According to HSEsol, a sheet of YFBr2 has an electron affinity of 3.34 eV.

According to PBEsol, the (110) surface plane of Sr4PbS5 (I4/m) (film 6.7 angstroms in thickness) has an electron affinity of 1.75 eV.

According to PBEsol, the (11-20) surface plane of Sc4C2SSe (P-6m2) (film 8.6 angstroms in thickness) has an electron affinity of 3.93 eV.

At the r²SCAN level, the (001) surface of MnTiF6 (Fm-3m) (4.0 Å film) shows an electron affinity of 5.06 eV.

At the r²SCAN+rVV10 level, the (100) surface plane of InAl2As3 (Pmn21) (film 12.3 angstroms in thickness) shows an electron affinity of 4.05 eV.

According to LDA, a 2D slab of Bi2Te3 has an electron affinity of 4.44 eV.

At the HISS+SOC level, the (11-20) surface plane of Ca2AuO2Br (R-3m) (film 9.4 angstroms in thickness) shows an electron affinity of 1.68 eV.

At the r²SCAN level, the (010) surface of AlNbO4 (C2/c) (10.1 Å film) shows an electron affinity of 3.98 eV.

According to PBEsol, the (10-10) surface plane of ZnRhF6 (R-3) (film 5.8 angstroms in thickness) has an electron affinity of 7.85 eV.

According to HSEsol, the (010) surface plane of Sr2CdTeO6 (C2/m) (film 8.6 angstroms in thickness) has an electron affinity of 4.33 eV.

According to r²SCAN+rVV10, the (001) surface plane of TlO4Br (Pnma) (film 11.4 angstroms in thickness) has an electron affinity of 4.17 eV.

At the r²SCAN+rVV10 level, a 2D slab of AsP5 (Cm) (3-layer stack) (remark: doubtful) shows an electron affinity of 4.49 eV.

According to optB86b-vdW, a sheet of Sn4PtS9Se (Cm) (2 layers) (remark: doubtful) has an electron affinity of 5.22 eV.

According to HSE06, Se substituting for S (next to 2 Hf and 1 Zr) in a sheet of Hf3ZrS8 (1 in 24) has an electron affinity of 4.99 eV.

At the HISS level, the (10-10) surface plane of Cs2Sb2Al2O7 (P-3m1) (film 9.9 angstroms in thickness) shows an electron affinity of 2.30 eV.

According to LDA, a sheet of PbZnTe2 (R3m) (2 layers) (remark: doubtful) has an electron affinity of 4.69 eV.